Simulation summary

Task: estimate the LAK on r²SCAN geometries result for an In atom (bonded to 6 O; 3.57 Å from the defect) at interstitial H (charge +1; as a hydroxyl; nearest metals In at 2.5 Å, In at 2.6 Å, Ga at 2.6 Å, Zn at 2.7 Å and In at 2.7 Å) in amorphous oxide with a metal composition of In:Ga:Zn = 2:1:3 (remark: such values missed their lab check, which had only other elements; a learned potential made the glass).
Answer: ¹¹⁵In quadrupole coupling C_Q (eQV_zz/h) 228 MHz

Q: What does HSE06 on r²SCAN geometries give for an In atom (bonded to 6 O; 3.20 Å from the defect) at interstitial H (charge +1; as a hydroxyl; nearest metals In at 2.6 Å, In at 2.6 Å, In at 2.6 Å, In at 2.7 Å and In at 2.8 Å) in In₂O₃ in the amorphous state (remark: such values missed their lab check, which had only other elements; a learned potential made the glass)?
A: The ¹¹⁵In quadrupole coupling C_Q (eQV_zz/h) is 203 MHz.

Q: What does r2SCAN give for an In atom (bonded to 6 O at 2.05 to 2.32 Å) in amorphous In-Ga oxide (In:Ga = 2:1) (defect-free, quenched sample 5) (remark: such values missed their lab check, which had only other elements; a learned potential made the glass)?
A: The ¹¹⁵In quadrupole coupling C_Q (eQV_zz/h) is -257 MHz and the EFG tensor asymmetry is 0.38.

Task: estimate the r2SCAN result for an In atom (bonded to 6 O; 2.60 Å from the defect) at interstitial H (charge -1; as a hydroxyl; nearest metals In at 2.6 Å, In at 2.8 Å, In at 2.8 Å, In at 2.8 Å and In at 2.8 Å) in amorphous oxide of In and Zn in the atomic ratio 5:1 (remark: such values missed their lab check, which had only other elements; a learned potential made the glass; it may ionize in a larger cell; metals trap two of the electrons, and in HSE06 such forms are almost never as stable as charge +1; includes a lasting rearrangement of the glass; the sign means little, as η is near 1).
Answer: ¹¹⁵In quadrupole coupling C_Q (eQV_zz/h) 215 MHz and EFG tensor asymmetry 0.93

Task: estimate the r2SCAN result for an In atom (bonded to 6 O; 2.55 Å from the defect) at interstitial H (charge +1; as a hydroxyl; nearest metals In at 2.5 Å, Zn at 2.5 Å, In at 2.6 Å, In at 2.8 Å and In at 3.0 Å) in amorphous In-Ga-Zn oxide (In:Ga:Zn = 4:1:1) (remark: such values missed their lab check, which had only other elements; a learned potential made the glass).
Answer: ¹¹⁵In quadrupole coupling C_Q (eQV_zz/h) -299 MHz and EFG tensor asymmetry 0.61

Task: estimate the HSE06 on r²SCAN geometries result for an In atom (bonded to 5 O; to 6 O without the defect; 2.96 Å from the defect) at interstitial H (charge +1; as a hydroxyl; nearest metals Zn at 2.5 Å, In at 2.6 Å, In at 2.6 Å, Zn at 2.7 Å and In at 2.8 Å) in amorphous oxide of In and Zn in the atomic ratio 2:1 (remark: such values missed their lab check, which had only other elements; a learned potential made the glass).
Answer: ¹¹⁵In quadrupole coupling C_Q (eQV_zz/h) 279 MHz

Q: What does HSE06 on r²SCAN geometries give for an In atom (bonded to 6 O at 2.07 to 2.46 Å) (the higher in coupling of 2 such) in amorphous oxide with a metal composition of In:Ga:Zn = 10:1:1 (quenched structure 7, no defects) (remark: such values missed their lab check, which had only other elements; a learned potential made the glass)?
A: The ¹¹⁵In quadrupole coupling C_Q (eQV_zz/h) is -275 MHz.

Q: What does HSE06 on r²SCAN geometries give for an In atom (bonded to 6 O; 3.96 Å from the defect) at an O vacancy (charge +2; the missing O was bonded to 4 Zn; nearest metals Zn at 2.3 Å, Zn at 2.4 Å, Zn at 2.4 Å, Zn at 3.3 Å and Zn at 3.4 Å) in InGaZnO₄ in the amorphous state (remark: such values missed their lab check, which had only other elements; a learned potential made the glass)?
A: The ¹¹⁵In quadrupole coupling C_Q (eQV_zz/h) is 175 MHz.

Q: What does r2SCAN give for an In atom (bonded to 5 O and 1 H; to 6 O without the defect; 1.97 Å from the defect) at interstitial H (charge -1; as H on metal; nearest metals In at 1.9 Å, In at 2.0 Å, Ga at 3.2 Å, Ga at 3.2 Å and In at 3.5 Å) in amorphous oxide of In and Ga in the atomic ratio 1:2 (remark: such values missed their lab check, which had only other elements; a learned potential made the glass; usually not the lowest form at this charge; includes a lasting rearrangement of the glass)?
A: The ¹¹⁵In quadrupole coupling C_Q (eQV_zz/h) is -132 MHz and the EFG tensor asymmetry is 0.24.

Task: estimate the r2SCAN result for an In atom (with a share of the trapped electrons; neighbours O at 2.12, 2.16, 2.19, 2.34 and 2.38 Å; nearest metal In at 2.77 Å; 2.69 Å from the defect) at interstitial H (charge -1; as a hydroxyl; nearest metals Ga at 2.5 Å, In at 2.5 Å, In at 2.7 Å, In at 2.7 Å and In at 2.8 Å) in amorphous oxide of In and Ga in the atomic ratio 1:1 (remark: such values missed their lab check, which had only other elements; a learned potential made the glass; it may ionize in a larger cell; metals trap two of the electrons, and in HSE06 such forms are almost never as stable as charge +1; includes a lasting rearrangement of the glass).
Answer: ¹¹⁵In quadrupole coupling C_Q (eQV_zz/h) -250 MHz and EFG tensor asymmetry 0.46

Q: What does HSE06 on r²SCAN geometries give for an In atom (bonded to 5 O; 3.66 Å from the defect) at an O vacancy with one H 3.5 Å away (charge -1; as H on metal; the missing O was bonded to 1 Ga and 3 Zn; the metals nearest to the vacant site are Zn at 1.5 Å, Ga at 1.7 Å, Zn at 2.0 Å, In at 3.3 Å and Ga at 3.5 Å) in amorphous In-Ga-Zn oxide (In:Ga:Zn = 3:2:1) (remark: such values missed their lab check, which had only other elements; a learned potential made the glass; metals trap two of the electrons, and in HSE06 such forms are almost never as stable as charge +1)?
A: The ¹¹⁵In quadrupole coupling C_Q (eQV_zz/h) is 60 MHz.

Task: estimate the r2SCAN result for an In atom (with a share of the trapped electrons; neighbours O at 2.16, 2.20, 2.29, 2.40 and 2.55 Å; nearest metal Zn at 2.65 Å; 5.23 Å from the defect) at interstitial H (charge -1; as a hydroxyl; nearest metals Ga at 2.4 Å, Ga at 2.6 Å, Ga at 2.6 Å, Zn at 2.7 Å and Zn at 2.8 Å) in amorphous oxide with a metal composition of In:Ga:Zn = 1:1:4 (remark: such values missed their lab check, which had only other elements; a learned potential made the glass; it may ionize in a larger cell; metals trap two of the electrons, and in HSE06 such forms are almost never as stable as charge +1; includes a lasting rearrangement of the glass).
Answer: ¹¹⁵In quadrupole coupling C_Q (eQV_zz/h) -246 MHz and EFG tensor asymmetry 0.60

Q: What does HSE06 on r²SCAN geometries give for an In atom (with a share of the trapped electrons; neighbours O at 2.21, 2.25, 2.30, 2.31 and 2.32 Å; nearest metal Ga at 2.75 Å; 1.69 Å from the defect) at an O vacancy with one H 2.3 Å away (charge -1; as H on metal; the missing O was bonded to 1 In, 2 Ga and 1 Zn; the metals nearest to the vacant site are Ga at 1.6 Å, In at 1.7 Å, Ga at 2.5 Å, Zn at 2.6 Å and In at 3.7 Å) in amorphous In-Ga-Zn oxide (In:Ga:Zn = 1:2:1) (remark: such values missed their lab check, which had only other elements; a learned potential made the glass; metals trap two of the electrons, and in HSE06 such forms are almost never as stable as charge +1)?
A: The ¹¹⁵In quadrupole coupling C_Q (eQV_zz/h) is -196 MHz and the EFG tensor asymmetry is 0.33.

Task: estimate the HSE06 on r²SCAN geometries result for an In atom (bonded to 5 O at 2.04 to 2.43 Å) in amorphous oxide with a metal composition of In:Ga:Zn = 2:3:1 (quenched structure 5, no defects) (remark: such values missed their lab check, which had only other elements; a learned potential made the glass).
Answer: ¹¹⁵In quadrupole coupling C_Q (eQV_zz/h) 258 MHz

Q: What does HSE06 on r²SCAN geometries give for an In atom (neighbours O at 2.04, 2.07, 2.09, 2.26 and 2.29 Å; nearest metal Ga at 3.09 Å; 2.31 Å from the defect) at an O vacancy (charge +2; the missing O was bonded to 2 In and 2 Ga; nearest metals Ga at 2.3 Å, In at 2.3 Å, Ga at 2.4 Å, In at 2.6 Å and Ga at 3.4 Å) in amorphous oxide of In and Ga in the atomic ratio 3:1 (remark: such values missed their lab check, which had only other elements; a learned potential made the glass; includes a lasting rearrangement of the glass)?
A: The ¹¹⁵In quadrupole coupling C_Q (eQV_zz/h) is -304 MHz and the EFG tensor asymmetry is 0.54.

Q: What does HSE06 on r²SCAN geometries give for an In atom (bonded to 6 O; to 5 O without the defect; 3.85 Å from the defect) at interstitial H (charge +1; as a hydroxyl; nearest metals In at 2.3 Å, In at 2.6 Å, In at 2.7 Å, In at 2.9 Å and In at 3.3 Å) in amorphous In-Ga-Zn oxide (In:Ga:Zn = 3:1:1) (remark: such values missed their lab check, which had only other elements; a learned potential made the glass; includes a lasting rearrangement of the glass)?
A: The ¹¹⁵In quadrupole coupling C_Q (eQV_zz/h) is -208 MHz.

Q: What does HSE06 on r²SCAN geometries give for an In atom (bonded to 6 O; 3.69 Å from the defect) at an O vacancy (charge +2; the missing O was bonded to 3 In and 1 Zn; nearest metals Zn at 2.2 Å, In at 2.4 Å, In at 2.5 Å, In at 2.6 Å and In at 3.0 Å) in amorphous oxide with a metal composition of In:Ga:Zn = 5:1:3 (remark: such values missed their lab check, which had only other elements; a learned potential made the glass)?
A: The ¹¹⁵In quadrupole coupling C_Q (eQV_zz/h) is -142 MHz.

Task: estimate the LAK on r²SCAN geometries result for an In atom (neighbours O at 2.08, 2.26, 2.27, 2.28 and 2.31 Å; H at 1.83 Å; nearest metal Ga at 3.22 Å; 1.83 Å from the defect) at interstitial H (charge -1; as H on metal; nearest metals In at 1.8 Å, In at 2.2 Å, Ga at 2.7 Å, Zn at 2.8 Å and Ga at 2.9 Å) in amorphous oxide with a metal composition of In:Ga:Zn = 2:1:2 (remark: such values missed their lab check, which had only other elements; a learned potential made the glass; usually not the lowest form at this charge).
Answer: ¹¹⁵In quadrupole coupling C_Q (eQV_zz/h) -204 MHz and EFG tensor asymmetry 0.79